DFT results

Formula	System	Theory	Remark	Net spin on the atom (in its Voronoi cell) [electrons]
monoclinic hafnium oxide	Ta_i, charge -2, spin 1/2, about C1 symmetry, nucleus: Hf with 7 O at 2.11 to 2.27 Å, 3.23 Å from the atom with the most spin	PBEsol on HSE06 geometries	this charge is never the stable one	0.080
sinoite (disilicon dinitride oxide)	C_N–C_N, charge +1, spin 1/2, about C1 symmetry, nucleus: Si with 1 O at 1.62 Å, 2 N at 1.71 to 1.72 Å and 1 C at 1.83 Å, 1.83 Å from the atom with the most spin	PBEsol on HSE06 geometries	this charge is never the stable one	0.009